m-hafnium(IV) oxide, complex formed by an Y dopant on a Hf site and interstitial Li, charge -1, spin 1/2, about C1 symmetry, nucleus: Hf with 7 O at 2.04 to 2.26 Å, 3.64 Å from the atom with the most spin / PBEsol on HSE06 geometries (remark: this charge is never the stable one) / spin-up minus spin-down electron count in the atom's Voronoi cell 0.011 electrons